First-principles data

According to DFT-PBEsol, Y2CdSe4 [P-6m2] (at 1.5 GPa) has an enthalpy relative to the P3m1 structure of -65.92 meV/atom.